Computed values

Task: estimate the DD-r²SCAN + one-dimensional multiphonon theory with HSE06 coupling result for the H(i) defect in β-Si3N4 (total magnetization (μB): 0 for q = +1, 1 for q = 0, metastable minimum for q = 0) (remark: one charge is never the lowest (negative U); from an extrapolated curve; other routes probably dominate; near or past the s-wave limit, so it only shows fast capture; such values missed their lab check badly, and real capture can be far faster).
Answer: direct multiphonon electron capture cross-section at 300 K, charge state +1 3.6e-13 cm²

Task: estimate the HISS + one-dimensional multiphonon theory with HSE06 coupling result for the Cr(Hf) defect in monoclinic HfO2 (space group P21/c) (spin magnetic moments of 2 and 1 μB in charge states +2 and +1, respectively) (remark: the same atoms are lower as another defect; the host also self-traps holes; such values missed their lab check badly, and real capture can be far faster).
Answer: hole capture cross section by direct multiphonon emission at 300 K for the defect in charge state +1 2.2e-18 cm²

Q: What does DD-r²SCAN + one-dimensional multiphonon theory with HSE06 coupling give for vanadium incorporated on the Ga sublattice in monoclinic InGaZnO4 (space group P2/m) (no cation disorder, net spin moment per supercell 1 μB in charge state +1 and 2 μB in charge state 0) (remark: the carrier changes its orbital on the way; from an extrapolated curve; depends on where the coupling is taken; such values missed their lab check badly, and real capture can be far faster)?
A: The hole capture cross section by direct multiphonon emission at 300 K for the defect in charge state 0 is 1.9e-21 cm².

Task: estimate the DD-r²SCAN + one-dimensional multiphonon theory with HSE06 coupling result for Pt on Ga's site in wurtzite GaN (space group P63mc) (net spin 2 μB at charge -1 and 1 μB at charge -2) (remark: the carrier changes its orbital on the way; such values missed their lab check badly, and real capture can be far faster).
Answer: direct multiphonon electron capture cross-section at 300 K, charge state -1 1.5e-17 cm²